First-principles data

Within r2SCAN+rVV10 with HSE06 band edges, P63/mmc V2GaC(0001) on I41/amd YPO4(110) (remark: this method failed a lab check: a barrier's change between two metals on one substrate) is found to have an Ec − EF at the interface of 2.46 eV and an EF − Ev at the interface of 5.41 eV.
Zr3Ga2 on top of O-terminated diamond(110) was studied in r2SCAN with HSE06 band edges (remark: this method failed its lab check), where its Ec − EF at the interface equals 3.04 eV and its EF − Ev at the interface equals 2.25 eV.
YIr on top of Ge(110) was studied in r2SCAN with HSE06 band edges (remark: this method failed its lab check), where its Ec − EF at the interface equals 0.61 eV and its EF − Ev at the interface equals 0.05 eV.
Within r2SCAN with HSE06 band edges, ScB2 on top of SiGe(110) (remark: this method failed its lab check) is found to have an Ec − EF at the interface of 0.64 eV and an EF − Ev at the interface of 0.39 eV.